Crystal, Space group, System, Method, Remark, Result
wurtzite ZnO, -, "N substituting for O adjacent to N substituting for O, in its lowest form at each charge", HSE06 hybrid DFT, the pair may not be bound; not checked against measurements, "change in formation energy at a hydrostatic volume change of -1.5% (charge -2, Fermi level at the valence band top) 32 meV; change in formation energy at a hydrostatic volume change of +1.5% (charge -2, Fermi level at the valence band top) -36 meV; change in formation energy at -2% biaxial strain in the (001) plane (charge -2, Fermi level at the valence band top) 10 meV; change in formation energy at +2% biaxial strain in the (001) plane (charge -2, Fermi level at the valence band top) -31 meV; change in formation energy at -1% strain under uniaxial stress along [100] in the most favourable orientation (charge -2, Fermi level at the valence band top) -35 meV; change in formation energy at +1% strain under uniaxial stress along [100] in the most favourable orientation (charge -2, Fermi level at the valence band top) -42 meV"
cubic HfN, No. 225, "Au substituting for N, rich limits set by the pure elements or spontaneous vacancies, ignoring other compounds", PBEsol on r²SCAN geometries, not checked against measurements, "solution energy (Hf-rich, Au from bulk Au) 4.54 eV; solution energy (N-rich, Au from bulk Au) 6.43 eV"
amorphous Ga₂O₃ (a-Ga₂O₃), -, "O atom (bonded to 3 Ga; 3.93 Å from the defect) at interstitial H (charge -1; as a hydroxyl; nearest metals Ga at 2.4 Å, Ga at 2.4 Å, Ga at 2.8 Å, Ga at 3.0 Å and Ga at 3.3 Å)", r2SCAN meta-GGA, "such values missed their lab check; a learned potential made the glass; metals trap two of the electrons, and in HSE06 such forms are almost never as stable as charge +1; includes a lasting rearrangement of the glass", quadrupole coupling C_Q of ¹⁷O 6.68 MHz; field-gradient asymmetry η 0.37
pseudomorphic Co film on Ag(110), -, -, RPBE, "the same calculation in r2SCAN+rVV10 missed its lab check on wetting; two layers have merged into one denser, buckled layer", energy per atom to add monolayer 2 from the unstrained bulk metal 0.60 eV; energy per atom to add monolayer 3 from the unstrained bulk metal -0.07 eV
CHCO* → CH* + CO* on W(110), -, -, harmonic transition-state theory on r²SCAN+rVV10//rev-vdW-DF2, the same calculation in rev-vdW-DF2 missed its lab check on barriers, "log10 of the forward rate constant in s⁻¹ (200 °C) 4.6; log10 of the forward rate constant in s⁻¹ (300 °C) 6.1; log10 of the forward rate constant in s⁻¹ (400 °C) 7.2; log10 of the backward rate constant in s⁻¹ (300 °C, per site at unit coverages) 0.8"
cubic InP, No. 216, "substitutional Ca on the In site at the (111) intrinsic stacking fault, charge -1", PBEsol on rescaled r²SCAN geometries (VASP), not checked against measurements; uncertain by about 0.005 eV from the potential step across the fault, "segregation energy (on the site nearest the fault plane, negative if bound, from the side of the polar fault on which the guest's energy is lower) -0.060 eV"
bare Ru(0001), -, "(cyclopentadienyl)tris(dimethylamido)hafnium adsorbed on a full inhibitor layer of 2,2,6,6-tetramethyl-3,5-heptanedione (enol) (bound by Hthd → C11H19O2* + ½ H2; 1.9 per nm²), less one molecule per cell,, 1.57 nm² cell", optB88-vdW//r²SCAN+rVV10, not checked against measurements, molecular adsorption energy (negative if bound) -2.06 eV
Li adsorbed on free-standing single-layer 2H-MoTe₂, -, -, HSE06 hybrid DFT, "such sites, shapes and spins missed their lab check", "net spin moment (charge +1) 0.0 μB; distance from the Li atom to its nearest neighbour, Te (charge +1) 2.71 Å; height of the Li atom above the sheet's outer atomic plane (charge +1) 1.73 Å; Bader charge of the Li atom (charge +1) 0.90 e; distance from the Li atom to its nearest neighbour, Te (charge 0) 2.67 Å; height of the Li atom above the sheet's outer atomic plane (charge 0) 1.62 Å"
Sn substituting for one Co atom at a depth of 0.7 Å in Si-terminated CoSi₂(111), -, Sn relaxes off the site, rev-vdW-DF2, "this method missed its lab check on pure metals; the thin clean slab is slightly more stable with its upper planes slid; reference state: metastable, as a structure with a displaced host atom lies lower", "segregation energy (from the like site 3.8 Å deep, negative if this site is favored) -2.59 eV"
rutile TiO2, P42/mnm, "interstitial H next to interstitial H, charge +2, C1 symmetry, local vibrational mode: the 2nd highest of 4, mainly a stretch of O-H", r2SCAN meta-GGA, the perfect host has unstable modes in r2SCAN, isotope shift of the harmonic wavenumber (D in place of H at both of the defect's H) -951.0 cm-1; harmonic H/D wavenumber ratio (D in place of H at both of the defect's H) 1.374; isotope shift of the harmonic wavenumber (¹⁸O in place of ¹⁶O at an O 0.98 Å from the defect's H) -11.1 cm-1
low-density non-crystalline InGaZnO₄ (mass density 5.24 g/cm³), -, "Ga atom (neighbours O at 1.81, 1.82 and 1.85 Å; nearest metal Zn at 3.05 Å; 1.92 Å from the defect) at an O vacancy (charge +1; the missing O was bonded to 2 Ga and 2 Zn; nearest metals Ga at 1.7 Å, Ga at 1.9 Å, Zn at 2.5 Å, Zn at 3.3 Å and Zn at 3.7 Å)", HSE06 on r²SCAN geometries, a learned potential made the glass; this form is never the stable one in HSE06, net s spin on the atom (in its PAW sphere) 0.031 electrons; net p spin on the atom (in its PAW sphere) 0.054 electrons; net d spin on the atom (in its PAW sphere) 0.016 electrons
Σ33 (554)[1-10] symmetric tilt grain boundary in bcc Mo, -, -, LAK + Landauer transport, the same calculation in r2SCAN missed its lab check, specific resistance 0.872 fΩ m²; mean electron reflection probability 50.3 %; Landauer conductance per area 0.5765 ×10¹⁵ S/m²